Crystal	Symmetry	Theory	min. Ba–1NN distance [angstrom]	Largest Ba–ligand distance in the first coordination shell [angstrom]
monoclinic PbSrBa$_{2}$Se$_{4}$	P2/m	r2SCAN	3.277	3.280